Computed values

compound & symmetry & theory & result \\
\hline
Sr4Fe2WMoO12 & P-1 & r2SCAN+U & nearest-neighbour W–O distance 1.92 angstrom; nearest-neighbour Fe–O distance 1.93 angstrom; nearest-neighbour Mo–O distance 1.98 angstrom; nearest-neighbour Sr–O distance 2.54 angstrom \\
CaBi₇Ti₆O₂₄ & P1, triclinic & r²SCAN & nearest-neighbour Ti–O distance 1.73 angstrom; nearest-neighbour Bi–O distance 2.19 angstrom; nearest-neighbour Ca–O distance 2.35 angstrom \\
LiTl₂CdCl₅ & Cmc2₁, orthorhombic & r2SCAN+rVV10 & nearest-neighbour Li–Cl distance 2.29 angstrom; nearest-neighbour Cd–Cl distance 2.57 angstrom; nearest-neighbour Tl–Cl distance 3.05 angstrom \\
Y₃Ni₄Zn₂ & Amm2, orthorhombic & r²SCAN & nearest-neighbour spacing d(Ni–Ni) 2.44 angstrom; nearest-neighbour Ni–Zn distance 2.49 angstrom; nearest-neighbour Y–Ni distance 2.77 angstrom \\
PuAu₂Si₂ & I4/mmm, tetragonal & r²SCAN & nearest-neighbour spacing d(Si–Si) 2.31 angstrom; nearest-neighbour Au–Si distance 2.56 angstrom; nearest-neighbour Pu–Si distance 3.24 angstrom \\
CaAuGaAl & C2/m, monoclinic & r²SCAN & nearest-neighbour Au–Al distance 2.63 angstrom; nearest-neighbour Ga–Al distance 2.67 angstrom; nearest-neighbour Ca–Au distance 2.98 angstrom \\
PbBi₂S₄ & Pnma, orthorhombic & r2SCAN+rVV10 & nearest-neighbour Bi–S distance 2.67 angstrom; nearest-neighbour Pb–S distance 2.84 angstrom \\
LaMgPd & P6̄2m, hexagonal & r²SCAN & nearest-neighbour Mg–Pd distance 2.75 angstrom; nearest-neighbour La–Pd distance 3.12 angstrom \\
HfNiPtAl & F4̄3m, cubic & r²SCAN & nearest-neighbour Hf–Ni distance 2.71 angstrom; nearest-neighbour Ni–Al distance 2.71 angstrom; nearest-neighbour Pt–Al distance 2.71 angstrom \\
La2RuSi & R3m & r2SCAN+rVV10 & nearest-neighbour Ru–Si distance 2.43 angstrom; nearest-neighbour La–Ru distance 3.06 angstrom; nearest-neighbour La–Si distance 3.08 angstrom \\
FrTi₂Br₇ & P2₁/m, monoclinic & r2SCAN+U+rVV10 & nearest-neighbour Ti–Br distance 2.43 angstrom; nearest-neighbour Fr–Br distance 3.77 angstrom \\
Ca₂Pt₂In₃ & C2/m, monoclinic & r²SCAN & nearest-neighbour Pt–In distance 2.74 angstrom; nearest-neighbour Ca–Pt distance 3.01 angstrom \\
CsU(PO₄)₂ & C2/m, monoclinic & r2SCAN+U & nearest-neighbour P–O distance 1.48 angstrom; nearest-neighbour U–O distance 2.13 angstrom; nearest-neighbour Cs–O distance 3.21 angstrom \\
Li2Tl2SeS3 & C2 & r²SCAN & nearest-neighbour Li–S distance 2.43 angstrom; nearest-neighbour Tl–S distance 2.55 angstrom; nearest-neighbour Li–Se distance 2.56 angstrom \\
TlSrInCl₆ & P3̄1c, trigonal & r2SCAN+rVV10 & nearest-neighbour In–Cl distance 2.53 angstrom; nearest-neighbour Sr–Cl distance 2.89 angstrom; nearest-neighbour Tl–Cl distance 3.15 angstrom \\
Rb₃CeF₆ & P2₁/c, monoclinic & r2SCAN+U & nearest-neighbour Ce–F distance 2.30 angstrom; nearest-neighbour Rb–F distance 2.72 angstrom \\
C₁₈H₁₄Cl₂OTi & P1̄, triclinic & r2SCAN+rVV10 & nearest-neighbour H–C distance 1.08 angstrom; nearest-neighbour C–O distance 1.35 angstrom; nearest-neighbour spacing d(C–C) 1.39 angstrom; nearest-neighbour Ti–O distance 1.81 angstrom; nearest-neighbour Ti–Cl distance 2.25 angstrom \\
CdIBr₂ & P1̄, triclinic & r2SCAN+rVV10 & nearest-neighbour spacing d(I–I) 2.68 angstrom; nearest-neighbour Cd–Br distance 2.74 angstrom \\
KHgMnBr₆ & P3̄1c, trigonal & r2SCAN+U+rVV10 & nearest-neighbour Mn–Br distance 2.60 angstrom; nearest-neighbour Hg–Br distance 2.79 angstrom; nearest-neighbour K–Br distance 3.23 angstrom \\
RbTlCa₂F₆ & Fm3̄m, cubic & r²SCAN & nearest-neighbour Ca–F distance 2.22 angstrom; nearest-neighbour Rb–F distance 3.14 angstrom; nearest-neighbour Tl–F distance 3.14 angstrom \\
CaVNiAs₂ & I4̄m2, tetragonal & r²SCAN & nearest-neighbour Ni–As distance 2.40 angstrom; nearest-neighbour V–As distance 2.40 angstrom; nearest-neighbour Ca–As distance 3.20 angstrom \\
NiCu₃ & I4/mmm, tetragonal & r²SCAN & nearest-neighbour spacing d(Cu–Cu) 2.49 angstrom; nearest-neighbour Ni–Cu distance 2.49 angstrom \\
quadruple perovskite CaCu3Mn4O12 & Im-3 & r2SCAN+U & nearest-neighbour Mn–O distance 1.90 angstrom; nearest-neighbour Cu–O distance 1.95 angstrom; nearest-neighbour Ca–O distance 2.54 angstrom \\
CaLa₂Cu & P4mm, tetragonal & r²SCAN & nearest-neighbour La–Cu distance 3.09 angstrom; nearest-neighbour Ca–Cu distance 3.15 angstrom; nearest-neighbour spacing d(La–La) 3.65 angstrom \\